{"compound": "ε-Fe", "system": "(0001) face, 3.8 Å film", "observed": "Fe (phase not stated): mean surface energy = 1.95 J/m² (solid-vapor surface)", "method": "PET-MAD-S 1.6 (machine-learned potential)", "specific surface energy [J m-2]": 3.0}
{"compound": "tetragonal Fe₂B", "system": "(101) face, 6.4 Å film", "method": "LDA", "electronic density of states near the Fermi level (within about 0.2 eV) [states/eV per atom]": 0.783, "spin polarization near the Fermi level [%]": -35.16, "highest spin moment of any atom [μB]": 2.671}
{"compound": "ZnNaP", "space_group": "P4/nmm", "system": "(100) face, 6.0 Å film", "method": "HSEsol", "conduction band minimum below the vacuum level [eV]": 3.2}
{"compound": "Ga₂NAs", "space_group": "R3m", "system": "(112̄0) face, 7.1 Å film", "method": "PBEsol", "computed smallest valence-to-conduction band gap at the same k-point [eV]": 0.590}
{"compound": "ZnS", "space_group": "P4₂/mnm", "system": "(001) face, 3.8 Å film", "observed": "ZnS (phase not stated): ionisation energy = 7.5 eV (photothreshold)", "method": "PBE+D3(BJ)", "ionization potential (IP) [eV]": 6.5}
{"compound": "RuNiAl2", "space_group": "P4/mmm", "system": "(110) surface, 10.5 Å film", "method": "PBE", "remark": "doubtful: it includes the strain energy of another functional's geometry", "specific surface energy [J m-2]": 1.9}
{"compound": "tetragonal WSi₂", "space_group": "I4/mmm", "system": "(001) face, 3.9 Å film", "method": "AM05", "electronic density of states near the Fermi level (within about 0.2 eV) [states/eV per atom]": 1.083}
{"compound": "LiCo2", "space_group": "P63/mmc", "method": "r2SCAN", "electronic density of states near the Fermi level (within about 0.4 eV) [states/eV per atom]": 0.671, "spin polarization near the Fermi level [%]": -64.04, "highest spin moment of any atom [μB]": 1.942}
{"compound": "Ga₃InSe₂S₂", "space_group": "P3m1", "method": "MACE-MPA-0+D3(BJ) (machine-learned potential)", "VRH shear modulus G [GPa]": 22.68, "Young's modulus (Voigt–Reuss–Hill average) [GPa]": 56.26, "elastic stiffness coefficient c11 [GPa]": 85.44, "elastic stiffness coefficient c12 [GPa]": 26.31, "elastic stiffness coefficient c13 [GPa]": 10.46, "elastic stiffness coefficient c33 [GPa]": 65.76}
{"compound": "NbTiC₂", "space_group": "P4/mmm", "system": "(110) face, 11.0 Å film", "method": "PBE", "electronic density of states near the Fermi level (within about 0.2 eV) [states/eV per atom]": 0.345}
{"compound": "CuAl", "space_group": "R3̄m", "method": "RPBE", "electronic density of states near the Fermi level (within about 0.2 eV) [states/eV per atom]": 0.308, "average Fermi velocity [10⁵ m/s]": 9.578}
{"compound": "Li₇NaO₄", "space_group": "P4̄3m", "method": "PBEsol", "static dielectric constant κ": 9}
{"compound": "Al₂In₂AsSb₃", "space_group": "R3m", "system": "Cd dopant on an In site (Cd_{In}) (site 1 of 2), 1 in 8", "method": "r2SCAN", "electronic density of states near the Fermi level (within about 0.4 eV) [states/eV per atom]": 0.099}
{"compound": "corundum (Al₂O₃)", "observed": "band gap = 8.8 eV (α, 300 K)", "method": "HSE06", "computed band gap [eV]": 8.3}
{"compound": "SnTiSrBaO₆", "space_group": "Pmmm", "method": "LDA", "bulk modulus [GPa]": 182}
{"compound": "Tl₆SeI₅", "space_group": "Cm", "system": "close pair", "method": "r2SCAN", "remark": "doubtful: it includes the strain energy of another functional's geometry", "pair interaction energy E_int (negative values indicate attraction) [eV]": -1.244}
{"compound": "IrWO₄", "space_group": "Cmmm", "system": "(010) face, 10.1 Å film", "method": "PBE", "work function φ [eV]": 4.8}
{"compound": "Zn₃Mg₂S₃Se₂", "space_group": "R3m", "system": "(112̄0) face, 3.9 Å film", "method": "PBEsol", "conduction band minimum below the vacuum level [eV]": 3.4}
{"compound": "Mo₄SeS₃Te₄", "system": "neutral missing Mo atom (v_{Mo}) (next to 2 S, 1 Se and 3 Te) in a sheet, 36-atom cell, from the pure elements", "method": "PBEsol", "formation energy [eV]": 5.0}
{"compound": "InPdLi₂", "space_group": "F4̄3m", "system": "(110) face, 6.7 Å film", "method": "PBEsol", "mean distance to the closest neighbouring atom [Å]": 2.638, "slab thickness between the outermost nuclei [Å]": 4.606, "separation of the closest pair of atoms [Å]": 2.507}
{"compound": "SnGe₃Si₂N₈", "space_group": "Pm", "system": "neutral missing Ge atom (v_{Ge}) (site 2 of 3), 28-atom cell", "method": "PBEsol", "remark": "doubtful: the moment doesn't fit the electron count, so bands are partly filled on this k-mesh", "net magnetic moment of the simulation cell (spin only) [μB]": 3.5, "highest spin moment of any atom [μB]": 0.715}
{"compound": "Hg₂ZnK₃Sb₃", "space_group": "R32", "method": "PET-OMat-S (machine-learned potential)", "enthalpy of formation [eV/atom]": -0.3}
{"compound": "AlCuNi", "space_group": "P3m1", "system": "(112̄0) face, 4.0 Å film", "method": "PBE", "electronic density of states near the Fermi level (within about 0.2 eV) [states/eV per atom]": 0.762}
{"compound": "ZnMgO₂", "space_group": "R3m", "system": "(112̄0) face, 4.9 Å film", "observed": "Mg0.5Zn0.5O (alloy): band gap = 4.5 eV (film, metastable solid solution)", "method": "PBEsol", "computed band gap [eV]": 2.1}